DFT results

Crystal & Method & Remark & Migration energy of the substitutional niobium–molybdenum vacancy complex along [$\bar{1}$11] [eV] & Migration energy of the substitutional niobium–molybdenum vacancy complex along [1$\bar{4}$5] [eV] & Nb interstitial(cy) migration barrier along [$\bar{1}$11] [eV] \\
\hline
Nb diffusion along the Σ7 (321)[-111] symmetric tilt grain boundary in bcc Mo & PBEsol & the same calculation in r2SCAN missed its lab check & 1.90 & 2.18 & 1.41 \\